Crystal & Symmetry & System & Theory & Result \\
\hline
InAuSc & P-62m, hexagonal & - & r²SCAN+SOC & DOS within ~0.2 eV of E_F 0.264 states/eV per atom \\
langasite-type Fe3Sr3Si2SbO14 & - & 120° spin structure & r2SCAN meta-GGA & calculated direct band gap 2.373 eV \\